Simulation summary

Task: estimate the optPBE-vdW result for MoNi3 [P63/mmc, #194].
Answer: density of states within about 0.4 eV of the Fermi level 1.089 states/eV per atom

Task: estimate the PBEsol result for a Ge substitutional on Si (4-fold site) in Sr2MgAu4Si3 [P-4m2, #115] (substituted fraction x = 1/12).
Answer: substitution energy -0.13 eV

Task: estimate the AM05 result for a Sn substitutional on Al (next to 4 Sb) in In4Al3As2Sb5 [Cm, #8] (substituted fraction x = 1/9) (remark: doubtful: it includes the strain energy of another functional's geometry).
Answer: substitution energy 0.64 eV

Q: What does PBEsol give for a neutral Ti vacancy (5-fold site) in Ca4Ti4O11 [Pm, #6] (38-atom simulation cell)?
A: The mean outward shift of the defect site's first shell of neighbours is 0.103 Å and the largest shift of a host atom is 0.713 Å.

Task: estimate the LDA result for a Ga substitutional on Al (site 3 of 3) in Sc6InAl5 [C2/m, #12] (substituted fraction x = 1/10).
Answer: density of states within about 0.4 eV of the Fermi level 0.585 states/eV per atom

Task: estimate the r2SCAN result for Pd8Te [I4/mmm, #139].
Answer: volume 15.6 Å³ per atom

Q: What does HSE03 give for the (10-10) face of Zr8NO2 [P-3m1, #164] (17.5 Å slab)?
A: The work function is 3.15 eV.

Q: What does HSE06 give for a neutral Mg vacancy (next to 4 Te) in Mg4STe3 [Pmm2, #25] (32-atom simulation cell)?
A: The computed widest gap near the Fermi level is 1.685 eV, the net spin moment of the cell is 1.999 μB and the largest spin moment on one atom is 0.307 μB.